Hf8Co4CuRh3 in I4/mmm / r2SCAN meta-GGA / spin polarization around the Fermi energy: 27.47 % / maximum local spin moment: 1.541 μ_B / Hf$_2$CoRh–Hf$_2$CoCu mixing energy (P4/mmm endmembers as reference): -71.86 meV/atom
CrPd2Au6 in C2/m, (010) surface, 6.0 Å film / WC (remark: not the ground state; doubtful) / spin polarization around the Fermi energy: 31.71 %
monoclinic FeCoAs$_4$ in P2/m, #10 / HSE06 hybrid DFT / spin polarization around the Fermi energy: 12.27 % / maximum local spin moment: 0.870 μ_B
rhombohedral Hf$_2$Mn$_3$Fe in R-3m, #166 / HSE06 hybrid DFT / spin polarization around the Fermi energy: -17.76 % / maximum local spin moment: 3.498 μ_B
tetragonal VPd$_5$Au$_2$ in I4/mmm, #139, H$_{i}^{0}$, supercell size: 32 atoms / r2SCAN meta-GGA / spin polarization around the Fermi energy: 39.12 % / total spin moment per cell: 6.813 μ_B / maximum local spin moment: 1.750 μ_B
hexagonal Co$_3$Ag in P-6m2, #187, Mg$_{Ag}$, on 1 of 9 sublattice sites / r2SCAN meta-GGA / spin polarization around the Fermi energy: -68.39 %
Sr2NiCuSb2 in P-6m2, Co substituting for Ni, 1 in 4 / optPBE-vdW / spin polarization around the Fermi energy: -22.38 % / total spin moment per cell: 1.555 μ_B / maximum local spin moment: 1.315 μ_B
Mg2VO4 in Fd-3m, In substituting for Mg, 1 in 8 / HSE06 hybrid DFT / spin polarization around the Fermi energy: 100 % / total spin moment per cell: 5 μ_B